1. CuAsH4 [Cmmm, no. 65], at a pressure of 4 GPa: rev-vdW-DF2 computed VBM–CBM gap 0.0 eV
2. Li2BiNbS6 [R-3, no. 148]: SevenNet-l3i5 (machine-learned potential) G_H 12.39 GPa, modulus of elasticity (Hill average) 31.24 GPa, single-crystal elastic constant C11 34.04 GPa, single-crystal elastic constant C12 10.08 GPa, single-crystal elastic constant C13 17.88 GPa, single-crystal elastic constant C33 38.52 GPa